First-principles data

Crystal; Symmetry; Case; Theory; Remark; Result
WPb2; P6222; -; r2SCAN meta-GGA; -; density of states within about 0.2 eV of the Fermi level 0.561 states/eV per atom
K2TaBiO6; P4/mmm; at 10 GPa; GGA-PBE; doubtful; density of states within about 0.2 eV of the Fermi level 0.077 states/eV per atom
CaGe6N8; Imm2; -; GLLB-SC; -; mean electron mass 0.72 m_e
GeO4Si; P21; -1.5% biaxial strain in (001), no Poisson relaxation; GGA-PBEsol; without LO-TO splitting; top optical phonon 1129 cm-1
CuSbS2; R3m; -; GGA-PBEsol; -; "density of states within about 0.2 eV of the Fermi level 0.546 states/eV per atom; mean Fermi velocity 4.813 10⁵ m/s"
Co5Rh; Pmm2; -; r2SCAN meta-GGA; -; energy of formation 0.0 eV/atom
Br3Cl3Cs2Zn2; P-6m2; ε_biax = +1.2% in the (10-10) plane; PBE0@PBE; -; calculated smallest direct gap 5.439 eV
Nb2O8RuW; Cmm2; ε_biax = +2% in the (001) plane; GGA-PBE; -; "energy relative to the unstrained cell 11.82 meV/atom; mean in-plane stress, positive in tension 8.441 GPa"